Rb2AgF5 in P4/mmm by r²SCAN shifted to the HSE06 gap -> refractive index at 589 nm (E ⊥ c) 1.67, refractive index at 589 nm for light polarized along c 2.87